Computed values

Calculations on calcium-doped HfO₂ in the polar Pca2_1 phase, Ca on 3.12% of cation sites with compensating V_O on 1.56% of O sites ((111) thin film, in-plane biaxial strain -2%, one Hf₃₁CaO₆₃ quasirandom supercell, homogeneous ferroelectric switching with the path passing through the tetragonal polymorph) with r2SCAN+rVV10 (remark: the tetragonal structure is no minimum here, so the path may pass by others) yield a mean anion travel with respect to the cation sublattice of 0.557 Å and an effective charge per anion over the polarisation reversal path of -1.96 e.

With r2SCAN+rVV10, we obtain for polar orthorhombic (Pca21) ZrO2 ((001) film at 0% biaxial strain, uniform polarization reversal through the tetragonal structure) a mean anion travel with respect to the cation sublattice of 0.576 Å and an effective charge per anion over the polarisation reversal path of -1.97 e.

With r2SCAN+rVV10, we obtain for magnesium-doped Hf₀.₅Zr₀.₅O₂ in the polar Pca2_1 phase, Mg on 3.12% of cation sites with compensating V_O on 1.56% of O sites ((111) thin film, in-plane biaxial strain -1%, one Zr₁₆Hf₁₅MgO₆₃ quasirandom supercell, homogeneous ferroelectric switching with the path passing through the tetragonal polymorph) a mean anion travel with respect to the cation sublattice of 0.549 Å and an effective charge per anion over the polarisation reversal path of -1.96 e.

With r2SCAN+rVV10, we obtain for polar orthorhombic (Pca21) Hf0.5Zr0.5O2 with Ce on 6.25% of the cation sites ((001) film at 0% biaxial strain, one quasi-random Hf15Zr15Ce2O64 cell, uniform polarization reversal through the tetragonal structure) a mean anion travel with respect to the cation sublattice of 0.557 Å and an effective charge per anion over the polarisation reversal path of -1.95 e.

With r2SCAN+rVV10, we obtain for boron-doped HfO₂ in the polar Pca2_1 phase, B on 6.25% of cation sites with compensating V_O on 1.56% of O sites (stress-free, single Hf₃₀B₂O₆₃ special quasirandom structure, collective polarization reversal through the nonpolar tetragonal intermediate) (remark: the tetragonal structure is distorted) a mean anion travel with respect to the cation sublattice of 0.515 Å and an effective charge per anion over the polarisation reversal path of -1.97 e.

With r2SCAN+rVV10, we obtain for strontium-doped ZrO₂ in the polar Pca2_1 phase, Sr on 3.12% of cation sites with compensating V_O on 1.56% of O sites (uniform switching with polar-spacer interchange, (001) film, ε_biax = +2%, one quasirandom Zr₃₁SrO₆₃ cell) a mean anion travel with respect to the cation sublattice of 0.486 Å and an effective charge per anion over the polarisation reversal path of -1.89 e.

With r2SCAN+rVV10, we obtain for barium-doped ZrO₂ in the polar Pca2_1 phase, Ba on 3.12% of cation sites with compensating V_O on 1.56% of O sites ((001) film, +2% biaxial strain, Zr₃₁BaO₆₃ SQS cell, homogeneous polarization switching via Pbcm with O crossing the cation planes) a mean anion travel with respect to the cation sublattice of 0.721 Å and an effective charge per anion over the polarisation reversal path of -2.09 e.

With r2SCAN+rVV10, we obtain for wurtzite-structure Zn₀.₆₇Mg₀.₃₃O with 8.33% of its cation sites occupied by Sr (unstressed, one Zn₂₈Mg₁₆Sr₄O₄₈ SQS, uniform polarity inversion across the flat-layer hexagonal state) a mean anion travel with respect to the cation sublattice of 1.176 Å and an effective charge per anion over the polarisation reversal path of -2.01 e.

With r2SCAN+rVV10, we obtain for wurtzite-structure GaN with 16.7% of its cation sites occupied by Lu (uniform switching path through layered-hexagonal, (0001) film, ε_biax = +2%, one quasirandom Ga₄₀Lu₈N₄₈ cell) a mean anion travel with respect to the cation sublattice of 1.149 Å and an effective charge per anion over the polarisation reversal path of -3.07 e.

With r2SCAN+rVV10, we obtain for polar orthorhombic (Pca21) HfO2 with Sr on 6.25% of the cation sites and compensating vacancies on 3.12% of the O sites (stress-free, one quasi-random Hf30Sr2O62 cell, uniform polarization reversal with the polar and spacer layers swapping roles) a mean anion travel with respect to the cation sublattice of 0.486 Å and an effective charge per anion over the polarisation reversal path of -1.95 e.

Calculations on calcium-doped ZrO₂ in the polar Pca2_1 phase, Ca on 3.12% of cation sites with compensating V_O on 1.56% of O sites ((111) thin film, in-plane biaxial strain +1%, one Zr₃₁CaO₆₃ quasirandom supercell, homogeneous ferroelectric switching with the path passing through the tetragonal polymorph) with r2SCAN+rVV10 yield a mean anion travel with respect to the cation sublattice of 0.510 Å and an effective charge per anion over the polarisation reversal path of -1.97 e.

Calculations on wurtzite GaN with Ca on 4.17% of the cation sites and Ti on 4.17% of the cation sites (stress-free, one quasi-random Ga44Ca2Ti2N48 cell, uniform polarization reversal through the layered hexagonal structure) with r2SCAN+rVV10 yield a mean anion travel with respect to the cation sublattice of 1.270 Å and an effective charge per anion over the polarisation reversal path of -2.98 e.

With r2SCAN+rVV10, we obtain for wurtzite-structure AlN with 8.33% of its cation sites occupied by La (uniform switching path through layered-hexagonal, (0001) film, ε_biax = +2%, one quasirandom Al₄₄La₄N₄₈ cell) a mean anion travel with respect to the cation sublattice of 1.112 Å and an effective charge per anion over the polarisation reversal path of -3.02 e.

Calculations on polar orthorhombic (Pca21) HfO₂ with Y on 6.25% of the cation sites and Nb on 6.25% of the cation sites (all stresses relaxed to zero, one SQS model Hf₂₈Y₂Nb₂O₆₄, homogeneous (not domain-wall) switching with polar and spacer layers swapped) with r2SCAN+rVV10 yield a mean anion travel with respect to the cation sublattice of 0.572 Å and an effective charge per anion over the polarisation reversal path of -1.96 e.

Calculations on polar orthorhombic (Pca21) Hf0.5Zr0.5O2 with Gd on 6.25% of the cation sites and compensating vacancies on 1.56% of the O sites ((111) film at -2% biaxial strain, one quasi-random Hf15Zr15Gd2O63 cell, uniform polarization reversal with oxygen crossing the cation planes, through Pbcm) with r2SCAN+rVV10 yield a mean anion travel with respect to the cation sublattice of 0.670 Å and an effective charge per anion over the polarisation reversal path of -2.02 e.

With r2SCAN+rVV10, we obtain for calcium-doped Hf₀.₅Zr₀.₅O₂ in the polar Pca2_1 phase, Ca on 9.38% of cation sites with compensating V_O on 4.69% of O sites (zero external stress, single Zr₁₅Hf₁₄Ca₃O₆₁ SQS cell, concerted ferroelectric switching by O migration across the cation layers via Pbcm) (remark: a more distorted form of the stress-free polar phase is lower) a mean anion travel with respect to the cation sublattice of 0.828 Å and an effective charge per anion over the polarisation reversal path of -1.97 e.